First-principles data

Calculations on the P21/c monoclinic phase of Hf0.25Zr0.75O2 with Mg dopants at 6.25% of cation sites and charge-neutralizing O vacancies at 3.12% of sites (stress-free, Zr23Hf7Mg2O62 SQS supercell, one configuration) with r²SCAN+rVV10 (remark: not checked against measurements) yield a smallest pseudocubic lattice constant of 5.133 Å, a length of the middle pseudocubic axis of 5.174 Å and a length of the longest pseudocubic cell edge of 5.300 Å.
With r²SCAN, we obtain for the P21/c monoclinic phase of Hf0.25Zr0.75O2 with Gd dopants at 6.25% of cation sites and charge-neutralizing O vacancies at 1.56% of sites (stress-free, Zr23Hf7Gd2O63 SQS supercell, one configuration) (remark: not checked against measurements) a smallest pseudocubic lattice constant of 5.184 Å, a length of the middle pseudocubic axis of 5.224 Å and a length of the longest pseudocubic cell edge of 5.353 Å.
With GGA-PBEsol, we obtain for antipolar orthorhombic Pbca HfO2 with cation fractions of 6.25% magnesium and 6.25% molybdenum (stress-free, Hf28Mg2Mo2O64 SQS supercell, one configuration) (remark: not checked against measurements) a smallest pseudocubic lattice constant of 4.972 Å, a length of the middle pseudocubic axis of 5.037 Å and a length of the longest pseudocubic cell edge of 5.198 Å.
Calculations on monoclinic (P21/c) HfO2 with La on 6.25% of the cation sites and compensating vacancies on 1.56% of the O sites (clamped to the polar phase's (111) plane at +3% biaxial strain, in its own lowest orientation, one quasi-random Hf30La2O63 cell) with r²SCAN+rVV10 (remark: not checked against measurements) yield a smallest pseudocubic lattice constant of 4.999 Å, a length of the middle pseudocubic axis of 5.163 Å and a length of the longest pseudocubic cell edge of 5.341 Å.
With r²SCAN+rVV10, we obtain for co-substituted antipolar Pbca-HfO2 with Sc at a cation fraction of 3.12% and H at an anion fraction of 1.56% (stress-free, Hf31ScO63H SQS supercell, one configuration) (remark: not checked against measurements) a smallest pseudocubic lattice constant of 4.990 Å, a length of the middle pseudocubic axis of 5.050 Å and a length of the longest pseudocubic cell edge of 5.215 Å.
With GGA-PBEsol, we obtain for orthorhombic antipolar Hf0.5Zr0.5O2 (space group No. 61, Pbca) containing erbium on 6.25% of its cation sites and charge-balancing oxygen vacancies on 1.56% of its O sites (epitaxially strained to the (001) plane of the polar phase at +2% biaxial strain, in its own lowest-energy orientation, single Hf15Zr15Er2O63 SQS) (remark: not checked against measurements) a smallest pseudocubic lattice constant of 4.946 Å, a length of the middle pseudocubic axis of 5.150 Å and a length of the longest pseudocubic cell edge of 5.357 Å.
Calculations on antipolar orthorhombic (Pbca) Hf0.25Zr0.75O2 with Sc on 6.25% of the cation sites and compensating vacancies on 1.56% of the O sites (stress-free, one quasi-random Zr23Hf7Sc2O63 cell) with r²SCAN (remark: not checked against measurements) yield a smallest pseudocubic lattice constant of 5.037 Å, a length of the middle pseudocubic axis of 5.100 Å and a length of the longest pseudocubic cell edge of 5.252 Å.
With GGA-PBEsol, we obtain for orthorhombic antipolar Hf0.5Zr0.5O2 (space group No. 61, Pbca) containing europium on 12.5% of its cation sites and charge-balancing oxygen vacancies on 3.12% of its O sites (stress-free, Hf14Zr14Eu4O62 SQS supercell, one configuration) (remark: not checked against measurements) a smallest pseudocubic lattice constant of 5.069 Å, a length of the middle pseudocubic axis of 5.130 Å and a length of the longest pseudocubic cell edge of 5.262 Å.